Computed values

cubic scandium(III) oxide, scandium vacancy adjacent to substitutional nitrogen on the oxygen site, q = -3, point group C1
functional: PBEsol at r²SCAN's lattice
remark: the defect has a further local mode, which wasn't calculated
mean distance from N to 3 Sc neighbours (for the defect's N): 2.093 Å